First-principles data

SrPbZrTiO6 (space group Pm, #6) / DFT-PBEsol (remark: doubtful: it includes the strain energy of another functional's geometry) / energy of mixing from Pb2ZrTiO6 and Sr2ZrTiO6 in the Pmm2 structure: -5.771 meV/atom